First-principles data

DD-PBE0 on HSE06 geometries predicts that B on C's site next to Be on C's site in C in Fd-3m (charge 0, spin 1/2, about Cs symmetry, nucleus: C with 4 C at 1.52 to 1.56 Å, 1.52 Å from the atom with the most spin) (remark: probably depends on the cell's size) has an isotropic ¹³C hyperfine coupling a of -3.76 MHz, an axial ¹³C hyperfine coupling b (A∥ = a + 2b) of 2.53 MHz and a net spin on the atom (in its Voronoi cell) of 0.013 electrons.
DFT-HSE06 gives the Mo_Si defect in 3C-carborundum (3C polytype, charge +1, spin 1/2, about D2d symmetry, nucleus: C with 4 Si at 1.87 to 1.89 Å, 4.77 Å from the atom with the most spin, mean of 8 alike) an isotropic ¹³C hyperfine coupling a of 2.70 MHz, an axial ¹³C hyperfine coupling b (A∥ = a + 2b) of 0.38 MHz, a net spin on the atom (in its Voronoi cell) of 0.003 electrons and a net p spin on the atom (in its PAW sphere) of 0.001 electrons.